1. isolated slab of 6 cation layers cleaved from bulk rutile TiO₂ (P42/mnm) along the (101) plane, 2×1 cell, with 2 × (O replaced by 2 F) on each face per 50 Å² cell: LDA on r²SCAN+rVV10 geometries (remark: not checked against measurements; these methods wrongly put other TiO2 phases below rutile) energy relative to the bulk rutile (P42/mnm) phase and free HF and H2O at 0 K 6.4 meV per cation